[SCAN+rVV10] Sc₂NiAs in Amm2, #38, -3% biaxial strain in the (001) plane: D(E) averaged from about 0.2 eV below to about 0.2 eV above EF = 0.526 states/eV per atom, mean Fermi velocity ⟨vF⟩ = 3.164 10⁵ m/s, strain energy per atom = 26.02 meV/atom, average in-plane stress (σxx + σyy)/2 (tensile > 0) = -7.544 GPa
[PBEsol] FeB-type hafnium monosilicide (remark: without LO-TO splitting): top zone-centre optical mode = 411 1/cm
[evGW0@r2SCAN] HfSSe in P3m1, at 6 GPa: computed Eg = 0.88 eV
[PET-MAD-S 1.6 (machine-learned potential)] Pb₄CdTe₂Se₃ in Cm, #8: maximum zone-centre vibrational frequency of the computational cell = 136.4 1/cm
[r2SCAN+D3(BJ)] Ca₄AgAs in P2/m, #10: formation energy = -0.52 eV/atom
[Stillinger-Weber (force field)] ordered Cd₀.₆Hg₀.₄Se₀.₈Te₀.₂ in Cm, #8: cell volume per atom = 29.0 A^3/atom
[r2SCAN] ordered AlAs₀.₂Sb₀.₈ in I-4m2, #119: cell volume per atom = 28.1 A^3/atom
[MS-PBEl] HfZr₂Se₃Te₃ in P3m1, #156, at 3 GPa: computed Eg = 0.00 eV